DFT-HSE06 run on V_O with added N near the a-HfO₂/a-SiO₂ interface, 2.7 Å deep in a-HfO₂, measured from interface 1 (remark: one site in one model; includes a wider rearrangement of the stack; this method missed its lab check) finished: transition level above valence band of amorphous HfO2 (+3/+1) = 1.61 eV